Calculated properties

1. AgAuSn2Se4 (space group No. 42): r2SCAN+rVV10 Fermi-level DOS including spin-orbit effects 0.16 per eV per atom
2. LaTh3N4 (space group No. 65): DFT-r2SCAN Fermi-level DOS including spin-orbit effects 0.37 per eV per atom
3. SrNb6Sn6 (space group No. 191): DFT-r2SCAN Fermi-level DOS including spin-orbit effects 0.45 per eV per atom
4. La4PTe3 (space group R-3m): r2SCAN+rVV10 Fermi-level DOS including spin-orbit effects 0.50 per eV per atom
5. NbPt6Sn (space group No. 123): DFT-r2SCAN Fermi-level DOS including spin-orbit effects 0.64 per eV per atom
6. Au6ZnSn2 (space group No. 65): DFT-r2SCAN Fermi-level DOS including spin-orbit effects 0.38 per eV per atom
7. AgAu2In2 (space group No. 59): DFT-r2SCAN Fermi-level DOS including spin-orbit effects 0.31 per eV per atom
8. La8Co3Au2 (space group C2/m): DFT-r2SCAN Fermi-level DOS including spin-orbit effects 0.96 per eV per atom